Calculated properties

## methylated amorphous SiO₂ with 2.8 Si-CH₃/nm² and 1.4 OH/nm² (model of SiOCH), reaction O-H* + Ru(EtCp)2 → O-Ru(EtCp)* + EtCpH (Ru(EtCp)2 = bis(ethylcyclopentadienyl)ruthenium) at a full inhibitor layer of butyl(dimethylamino)dimethylsilane (bound by SiMe2(nBu)(NMe2) + H* → SiC6H15* + C2H7N; 0.7 per nm²), 1.45 nm² surface unit cell
ωB97M-V//r2SCAN+rVV10 results
remark: not checked against measurements; one patch of a glass that a learned potential made; the slab may have a lower form
transition-state energy relative to the separated reactants: 2.20 eV
barrier height measured from the adsorbed state: 2.99 eV
E_TS(inhibited) − E_TS(uninhibited), each at its best site: 0.76 eV
energy of the adsorbed products relative to the separated reactants: 1.27 eV
reaction energy to the fully separated products, referenced to the separated reactants: 2.80 eV

## pristine Ru(0001), reaction HfCl4 → HfCl3* + Cl* at a full inhibitor layer of acetylacetone (enol) (bound by Hacac → C5H7O2* + ½ H2; 2.5 per nm²), 1.57 nm² supercell, gas pressure 10 Pa
transition-state theory on rev-vdW-DF2//r2SCAN+rVV10 results
remark: not checked against measurements; the inhibitors move aside, over an unknown barrier; the product can fall back, so it assumes a further step that takes 1 s; with estimated vibrations
log10 of the net rate per site in s⁻¹ at 150 °C, for this reaction in the absence of competing ones: -1.9
log10 of the net rate per site in s⁻¹ at 250 °C, for this reaction in the absence of competing ones: -4.1
log10 of the net rate per site in s⁻¹ at 350 °C, for this reaction in the absence of competing ones: -5.5

## amorphous In2O3, 11 non-hydroxyl O atoms (those within 4 Å of the defect) at interstitial H (charge -1; as a hydroxyl; nearest metals In at 2.6 Å, In at 2.6 Å, In at 2.8 Å, In at 2.9 Å and In at 3.0 Å)
r2SCAN results
remark: not checked against measurements; a learned potential made the glass; it may ionize in a larger cell; metals trap two of the electrons, and in HSE06 such forms are almost never as stable as charge +1; includes a lasting rearrangement of the glass; without the cell's charged background, about 0.2 eV higher per unit of positive charge
average initial-state O 1s core-level binding energy shift relative to the same atoms in the defect-free structure: 0.07 eV

## otherwise passivated Si(001)-(2×1):Cl surface, reaction BCl3(g) → BCl2* + Cl* (dissociative adsorption) at the two atoms of one dimer (bare Si and bare Si), 2.36 nm² surface cell
transition-state theory on HSE06-D3(BJ)//r2SCAN+rVV10 results
remark: r2SCAN+rVV10 missed its lab check on barriers; a barrierless path may exist
common logarithm of the reaction rate in s⁻¹ per open site under 1 Torr of reactant gas at 400 °C: 3.7
common logarithm of the reaction rate in s⁻¹ per open site under 1 Torr of reactant gas at 600 °C: 3.4
common logarithm of the reaction rate in s⁻¹ per open site under 1 Torr of reactant gas at 800 °C: 3.2
common logarithm of the reaction rate in s⁻¹ per open site under 1 Torr of reactant gas at 1000 °C: 3.1
log10 of the rate constant (s⁻¹) for reaction from the adsorbed state at 400 °C: 11.4
log10 of the rate constant (s⁻¹) for reaction from the adsorbed state at 600 °C: 11.5

## gallium zinc oxide (amorphous, 5 Ga per 1 Zn), O atom (bonded to 2 Ga and 2 Zn at 1.87 to 2.26 Å), quenched structure 1, no defects
r2SCAN results
remark: such values missed their lab check; a learned potential made the glass
nuclear quadrupole coupling constant C_Q of ¹⁷O: 3.47 MHz
electric field gradient asymmetry parameter: 0.28

## V_O in a-In-Ga-Zn-O (In:Ga:Zn = 5:1:3), 168-atom supercell, sample 2
HISS results
remark: a learned potential made the glass; not checked against measurements; the highest saddle's energy is only estimated; corrected for the glass's own relaxation
macroscopic migration barrier, highest saddle on the easiest long-range path minus deepest-site energy, q = +2: 1.49 eV

## α-Al₂O₃ in #167, fluorine at the oxygen position next to an oxygen vacancy, in the energetically most favorable arrangement on its migration route
DD-r2SCAN results
remark: a rival form or path lies close; not checked against measurements
P_min (q = +1, E_F at VBM), lowest principal value of the elastic dipole tensor P_ij (P > 0 for expansion): -5.5 eV
middle eigenvalue of the elastic dipole tensor, charge state +1, E_F at the valence band maximum (positive for lattice expansion): -2.0 eV
highest elastic dipole principal value for the defect with charge +1, Fermi level at the top of the valence band (expansion positive): 5.7 eV

## cation–anion codoped Pca2₁ Hf₀.₅Zr₀.₅O₂ (Ta on 3.12% of cation sites, N on 1.56% of anion sites), stress-free, Zr₁₆Hf₁₅TaO₆₃N SQS supercell, one configuration
r2SCAN+rVV10 results
ρ: 8.283 g/cm3
effective polar optical phonon frequency: 310 cm⁻¹

## the gas-phase reaction Y(iPr-amd)3 → Y(iPr-amd)2 + iPr-amd, iPr-amd: N,N'-diisopropylacetamidinato
a collision-limit estimate on ωB97M(2)//PBE0-D3(BJ) results
remark: not checked against measurements; the functionals disagree widely
upper-bound log10 k(p→∞) at 200 °C, with k in s⁻¹: -33.9
upper-bound log10 k(p→∞) at 300 °C, with k in s⁻¹: -24.1
upper-bound log10 k(p→∞) at 400 °C, with k in s⁻¹: -17.2

## amorphous multicomponent oxide with In, Ga and Zn cations in a mole ratio of 3:1:2, In atom (neighbours O at 2.05, 2.13, 2.17 and 2.18 Å; H at 1.84 Å; nearest metal Zn at 3.05 Å; 1.84 Å from the defect) at an O vacancy holding one H (charge 0; as H on metal; the missing O was bonded to 3 In; nearest metals In at 2.0 Å, In at 2.2 Å, In at 2.4 Å, Zn at 3.4 Å and Zn at 3.5 Å)
LAK on r2SCAN geometries results
remark: a learned potential made the glass; it may ionize in a larger cell; this form is never the stable one in HSE06
atomic s spin population ρ_s in the PAW sphere: 0.028 electrons
p component of the local spin magnetization in the PAW sphere: 0.031 electrons
atomic d spin population ρ_d within the PAW radius: 0.003 electrons

## magnesium oxide MgO, lead at the magnesium position
r2SCAN with HSE06 band edges results
remark: such peaks were too low in GaN
luminescence band maximum for radiative capture of an electron by the defect with charge +1: 2.25 eV

## reaction AlH2(Cp)* → AlH(Cp)* + H* on Al/Ir-terminated IrAl(110)
rev-vdW-DF2 results
remark: this method puts whole depositions too far uphill; a bond is so stretched that an adsorbate may be little more than its pieces
energy of reaction with all species adsorbed separately: -0.01 eV

## amorphous Si3N4 with 4.3 F and 4.3 NH per nm², etch step (*N)3SiF + HF(g) + H2O(g) → (*N)2SiF2 + *NH + H2O(g) (HF breaking the Si-N back bond, with H2O as the proton's relay), at the Si that starts bonded to F at 1.58, N at 1.73, N at 1.77 and N at 1.80 Å, whose 1.77 Å bond breaks, 1.16 nm² cell
r2SCAN+rVV10 results
remark: not checked against measurements; a better way to the gas may need less; its edge-sharing tetrahedra may be unusually reactive; one patch of a glass that a learned potential made; one site of one small amorphous model; the surface is metastable, as it has a lower form
E_des of the gaseous product: 0.41 eV

## one Ta adatom on free-standing 1L 1H-MoS₂ with one substitutional Nb (Nb_Mo)
rev-vdW-DF2 on r2SCAN+rVV10 geometries results
remark: not checked against measurements; a trap on the path costs more to leave; assumes that the spin changes freely
energy barrier for passing through the monolayer from the landing site: 1.40 eV

## Si₂N₂O in #36, iron at the silicon position, charge 0, spin 2, about C1 symmetry, nucleus: N with 2 Si at 1.73 Å and 1 Fe at 1.81 Å, 1.81 Å from the atom with the most spin
r2SCAN on HSE06 geometries results
∫(ρ↑ − ρ↓) dV over the atom's Voronoi cell: 0.069 electrons

## interstitial O in amorphous InGaZnO4 of low density (5.53 g/cm³), at a site where it rests at charge 0 as a peroxide ion, with O bonded to Zn at 1.89 Å, In at 2.10 Å, and O bonded to Ga at 1.88 Å, Zn at 2.13 Å
r2SCAN results
remark: a learned potential made the glass; not checked against measurements, and a related check on crystals missed; one site in one model; includes a lasting rearrangement of the glass
(0/2-) transition level above the valence band: 0.53 eV

## the reaction Al(C2H5)* → Al* + C2H5* on Al-terminated Al3Ti(110)
harmonic transition-state theory on rev-vdW-DF2 results
remark: this method missed its lab check on barriers
log10 of the forward rate constant in s⁻¹ at 200 °C: 1.4
log10 of the forward rate constant in s⁻¹ at 300 °C: 3.3
log10 of the forward rate constant in s⁻¹ at 400 °C: 4.7
log10 k_b (s⁻¹ per site, unit coverages) at 300 °C: 7.6

## C in #227, substitutional germanium atom
r2SCAN results
closest germanium–carbon distance, charge state 0: 1.77 Å
germanium displacement from the lattice site in the 0 charge state: 0.00 Å

## pristine W(110), reaction MoOCl4 → MoOCl3* + Cl* at a full inhibitor layer of (dimethylamino)trimethylsilane (bound by SiMe3(NMe2) → SiC5H14N* + ½ H2; 2.0 per nm²), 1.48 nm² surface unit cell
optB88-vdW//r2SCAN+rVV10 results
remark: not checked against measurements; the inhibitors move aside, over an unknown barrier
transition-state energy relative to the separated reactants: -3.66 eV
barrier height measured from the adsorbed state: 0.51 eV

## gas-phase reaction Ag(NEt2) → Ag + NEt2
r2SCAN-D4//PBE0-D3(BJ) results
remark: not checked against measurements
ΔH_diss(298 K) of the bond: 124.1 kJ/mol

## tetragonal P42/nmc ZrO₂ with Sr substituting 3.12% of the cation sites and charge-compensating vacancies on 1.56% of the O sites, epitaxially strained to the (001) plane of the polar phase at -2% biaxial strain, in its own lowest-energy orientation, single Zr₃₁SrO₆₃ SQS
r2SCAN results
remark: the same calculation in r2SCAN+rVV10 missed its lab check
mean static relative permittivity at constant strain: 58.0
through-thickness static dielectric constant κ at constant strain, for a film with its fourfold axis along the normal: 24.0
lowest principal static dielectric constant at constant strain: 23.8
median principal value of the static relative permittivity tensor, constant strain: 65.0
maximum principal static dielectric constant, strain-clamped: 85.0

## nickel (111) surface, bare before adsorption, with 19.2 × 10¹⁴ Cl atoms/cm² adsorbed, reaction HCl(g) → Cl(surface) + 1/2 H2(g), surface unit cell of 0.62 nm²
RPBE//r2SCAN+rVV10 results
remark: r2SCAN+rVV10 missed its lab check; a lower structure may exist; a rebuilt layer, which a real surface needn't reach; its electronic state is in doubt
average reaction energy from zero to this coverage: 0.09 eV

## OsOCl⁻ formation by electron attachment to gas-phase OsOCl₂ with loss of a neutral chlorine atom
ωB97M-V//ωB97X-D3(BJ) results
remark: not checked against measurements; spin-contaminated
thermodynamic energy threshold E_thr at 0 K: 1.43 eV

## substitutional nitrogen impurity (N_O) in an amorphous oxide of In and Zn in the atomic ratio 1:1, charge +1, as N bonded to an O, with O bonded to In at 2.12 Å, In at 2.27 Å, and N bonded to Zn at 1.99 Å, Zn at 2.01 Å, In at 2.15 Å
r2SCAN results
remark: a learned potential made the glass
O–N bond distance: 1.484 Å
highest harmonic frequency from a partial Hessian of the defect atoms only: 830 cm⁻¹
net Bader charge of that oxygen atom: -0.87 e
net Bader charge of that nitrogen atom: -0.83 e

## NH₂ on CO/Mo(110) at a precoverage of 7.1 CO/nm², 1.12 nm² surface supercell
RPBE//rev-vdW-DF2 results
remark: the same calculation in rev-vdW-DF2 missed its lab check on clean surfaces
ΔE_form (ref. NH₃(g) and H₂(g)): -0.67 eV
change in adsorption energy relative to the clean surface (positive = weaker binding): 0.06 eV

## Ag in #225, brittle cleavage parallel to the (110) crystallographic plane, fracture between adjacent planes of atoms initially 1.45 Å apart
r2SCAN results
broken-bond density: 50.3 per nm²
constrained (uniaxial-strain) modulus M normal to the plane: 149 GPa

## zinc-blende SiGe, silicon vacancy, an ordered alloy, charge +1, spin 1/2, about C3v symmetry, nucleus: Si with 4 Ge at 2.40 to 2.41 Å, 9.82 Å from the atom with the most spin, mean of 3 alike
DD-PBE0 on HSE06 geometries results
remark: sensitive to the k-mesh; rough, as it's sensitive to the k-mesh; the isotropic part lacks core polarization
isotropic HFCC of ²⁹Si: -1.70 MHz
axial component b of the ²⁹Si hyperfine tensor (A∥ = a + 2b): -0.94 MHz

## aqueous-phase [In(NCS)(H₂O)₅]2+, octahedral, singlet, ligand bound by 1 N; ligand, in any protonation state: thiocyanate
ωB97M-V/SMD//B3LYP-D4 with no outer waters results
ligand N–In Wiberg bond order: 0.51
smallest Wiberg bond order among the In–OH2 bonds: 0.30
largest Wiberg index between indium and any aqua ligand: 0.31

## hydroxylated m-HfO₂(1̄11) slab with 2.3 singly coordinated and 2.3 bridge-bonded OH groups per nm² of surface, C atom (bonded to 2 H, C and Si) of intact adsorbed Si(nPr)(OMe)3, coverage 0.76 × 10¹⁴ cm⁻²
r2SCAN ΔSCF on r2SCAN+rVV10 geometries results
remark: not checked against measurements
core-level C 1s binding-energy shift (relative to C bonded to 2 H, C and Si in gaseous Si(nPr)(OMe)3): -0.90 eV
initial-state part of the C 1s shift (relative to C bonded to 2 H, C and Si in gaseous Si(nPr)(OMe)3): 0.25 eV
final-state (screening) part of the C 1s shift (relative to C bonded to 2 H, C and Si in gaseous Si(nPr)(OMe)3): -1.15 eV

## polar orthorhombic (Pca21) ZrO2 with Si on 3.12% of the cation sites, stress-free, one quasi-random Zr31SiO64 cell, uniform polarization reversal through the tetragonal structure
HSE06 on r2SCAN+rVV10 geometries results
computed energy band gap (at the transition state): 5.59 eV

## amorphous multicomponent oxide with In, Ga and Zn cations in a mole ratio of 1:3:6, O atom (bonded to 4 Zn; to 1 Ga and 3 Zn without the defect; 2.65 Å from the defect) at an O vacancy (charge +2; the missing O was bonded to 1 Ga and 3 Zn; nearest metals Zn at 2.0 Å, Zn at 2.5 Å, Zn at 2.7 Å, Ga at 2.8 Å and Ga at 3.1 Å)
HSE06 on r2SCAN geometries results
remark: such values missed their lab check; a learned potential made the glass; includes a lasting rearrangement of the glass
nuclear quadrupole coupling constant C_Q of ¹⁷O: -2.69 MHz

## solid Hf(C12H20N)(C7H7) (C12H20N has SMILES CC(C)(C)c1ccc(C(C)(C)C)[n-]1, C7H7 has SMILES C1=CC=C[CH-]C=C1), molecular crystal, space group P21/c, Z = 4 in the primitive cell, hypothetical structure based on the Zr analogue
r2SCAN-D4//rev-vdW-DF2 results
remark: the same calculation in rev-vdW-DF2 missed its lab check on differences between like compounds
electronic energy change on sublimation (no vibrational terms): 105.4 kJ/mol
molar enthalpy of sublimation at T = 298 K, taken as the electronic sublimation energy minus 2RT: 100.4 kJ/mol
D4 dispersion contribution to the static sublimation energy: 70.4 kJ/mol